Ge₂ON₂ in Cmc2₁
functional: r2SCAN meta-GGA
number of 2p electrons per nitrogen atom in filled states: 4.4
occupied N 2p band centre relative to the VBM: -2.87 eV

YRh4Sn in F-43m
functional: r2SCAN meta-GGA
Rh–Rh nearest-neighbor distance: 2.60 Å
shortest Rh–Sn distance: 3.07 Å
shortest Y–Rh distance: 3.08 Å

C₅H₄BrCl₂CuN in C2/c
functional: r2SCAN+rVV10 shifted to the HSE06 gap
RI (long-wavelength limit): 1.77
high-frequency dielectric constant: 3.14
real refractive index (589 nm): 1.81
long-wavelength birefringence: 0.062
birefringence (λ = 589 nm): 0.063
Abbe number (ν_d): 23

Ti2VB6 in P6/mmm
functional: r2SCAN meta-GGA
density of electronic states at ε_F: 0.27 per eV per atom